Calculated properties

- amorphous InGaZnO4, Ga atom (with a share of the trapped electrons; neighbours O at 1.88, 1.93 and 1.97 Å; nearest metal Ga at 3.12 Å; 1.76 Å from the defect) at an O vacancy (charge 0; the missing O was bonded to 1 In and 3 Ga; nearest metals Ga at 1.8 Å, Ga at 2.3 Å, Ga at 2.3 Å, In at 2.4 Å and Ga at 3.6 Å): HSE06 ΔSCF on r²SCAN geometries (remark: not checked against measurements; a learned potential made the glass; it may ionize in a larger cell) core-level Ga 2p binding-energy shift (relative to its element's mean in the defect-free film) -1.29 eV